Computed values

plasma-free ALD of W metal on W(110) by successive pulses of WO₂Cl₂, O₂ and CH₃OH (doses: 10 Pa for 2 s then 100 Pa for 10 s then 100 Pa for 10 s, with 5 s purges) was studied in a mean-field microkinetic model on RPBE//rev-vdW-DF2 (worse than guessing on published processes) (remark: this model missed its lab check; saturation is unsure, as dense layers rebuild the surface; no growth of W, with solid WO3 favoured; that may be false, as this functional puts deposition too far uphill), where its net W growth per cycle (100 °C) equals 0.00 atoms/nm², its net W growth per cycle (200 °C) equals 0.00 atoms/nm² and its net W growth per cycle (300 °C) equals 0.00 atoms/nm².